Computed values

Q: What does DD-r2SCANH with spin-orbit coupling give for orthorhombic K₂Hg₃Ge₂Se₈ in Aea2, orthorhombic?
A: The calculated band gap is 2.19 eV.

Task: estimate the phonons at Γ and the response to a field (r2SCAN) result for tetragonal Cd₅Te₄S in I-4, tetragonal (temperature: 600, bands: hse06, carriers: electrons, doping: 19).
Answer: static dielectric constant ε_s (AMSET input) 10.6 and effective polar phonon energy 23 meV

Task: estimate the r2SCAN+D4 result for monoclinic Ge(NH₂)₂F₂ in C2/m, monoclinic.
Answer: formation energy from the elements -1.10 eV per atom

Q: What does DFT (r2SCAN) give for BaLa4Cu4FeO13 in P4/m?
A: The formation energy from the elements is -2.39 eV per atom.